Calculated properties

According to DFT (r2SCAN), Mo diffusion in bulk hcp Ru (remark: this method missed its lab check) has an energy difference between substitutional Mo and the most stable state of Mo there of 0.00 eV and a relative energy of the substitutional Mo–vacancy pair on Ru sites, referenced to the most stable Mo state there of 2.81 eV.